{"compound": "CsPbAlCl6", "space_group": "P312", "method": "LDA", "calculated smallest direct gap [eV]": 3.924}
{"compound": "K2HfF4BrCl", "space_group": "Cm", "method": "r²SCAN", "shortest distance from K to its first shell of neighbours [Å]": 2.690, "longest distance from K to its first shell of neighbours [Å]": 2.813}